First-principles data

* ordered In₀.₅Al₀.₅P (I-42d, tetragonal): r2SCAN meta-GGA (remark: signs depend on the cell's orientation) ionic part of the EO coefficient r63 0.25 pm/V, ionic part of the EO coefficient r41 0.42 pm/V